Computed values

Calculations on tetragonal Sn2Pt9Y (space group P4/mmm, No. 123) with r2SCAN meta-GGA yield a principal component of the electric field gradient at the yttrium site of 0.67 ×10²¹ V/m², an asymmetry parameter of the electric field gradient at Y of 0.00, a principal component of the electric field gradient at the tin site of -0.48 ×10²¹ V/m² and an asymmetry parameter of the electric field gradient at Sn of 0.00.

With r2SCAN meta-GGA, we obtain for tetragonal Bi2SnPd7P2 (space group I4/mmm, No. 139) a principal component of the electric field gradient at the phosphorus site of -3.82 ×10²¹ V/m² and an asymmetry parameter of the electric field gradient at P of 0.00.

Calculations on tetragonal Rh2LaGeSb (space group P4/nmm, No. 129) with r2SCAN meta-GGA yield a principal component of the electric field gradient at the lanthanum site of 1.57 ×10²¹ V/m², an asymmetry parameter of the electric field gradient at La of 0.00, a La quadrupolar coupling constant CQ (absolute value) of 7.82 MHz, a position of the highest-frequency peak in the lanthanum NQR spectrum of 1.67 MHz, a principal component of the electric field gradient at the germanium site of -6.63 ×10²¹ V/m² and an asymmetry parameter of the electric field gradient at Ge of 0.00.

With r2SCAN+U, we obtain for BaMo2O2(P2O7)2 (space group P21/c) a principal component of the electric field gradient at the barium site of 11.8 ×10²¹ V/m², an asymmetry parameter of the electric field gradient at Ba of 0.84, a Ba quadrupolar coupling constant CQ (absolute value) of 67.1 MHz, a position of the highest-frequency peak in the barium NQR spectrum of 37.3 MHz, a principal component of the electric field gradient at the molybdenum site of 2.90 ×10²¹ V/m² and an asymmetry parameter of the electric field gradient at Mo of 0.51.

With r2SCAN meta-GGA, we obtain for tetragonal MgBa2O2Cl2 (space group I4/mmm, No. 139) a principal component of the electric field gradient at the barium site of 0.53 ×10²¹ V/m², an asymmetry parameter of the electric field gradient at Ba of 0.00, a Ba quadrupolar coupling constant CQ (absolute value) of 3.04 MHz, a position of the highest-frequency peak in the barium NQR spectrum of 1.52 MHz, a principal component of the electric field gradient at the magnesium site of 4.14 ×10²¹ V/m² and an asymmetry parameter of the electric field gradient at Mg of 0.00.

Calculations on tetragonal RhBa2N (space group I-42d, No. 122) with r2SCAN+rVV10 yield a principal component of the electric field gradient at the nitrogen site of -3.57 ×10²¹ V/m², an asymmetry parameter of the electric field gradient at N of 0.00, a N quadrupolar coupling constant CQ (absolute value) of 1.77 MHz and a position of the highest-frequency peak in the nitrogen NQR spectrum of 1.33 MHz.

Calculations on rhombohedral YHBrCl (space group R3m, No. 160) with r2SCAN+rVV10 yield a principal component of the electric field gradient at the yttrium site of 5.45 ×10²¹ V/m², an asymmetry parameter of the electric field gradient at Y of 0.00, a principal component of the electric field gradient at the hydrogen site of -0.53 ×10²¹ V/m², an asymmetry parameter of the electric field gradient at H of 0.00, a H quadrupolar coupling constant CQ (absolute value) of 0.036 MHz and a position of the highest-frequency peak in the hydrogen NQR spectrum of 0.027 MHz.

Calculations on rhombohedral InY2C (space group R-3m, No. 166) with r2SCAN meta-GGA yield a principal component of the electric field gradient at the carbon site of 0.52 ×10²¹ V/m² and an asymmetry parameter of the electric field gradient at C of 0.00.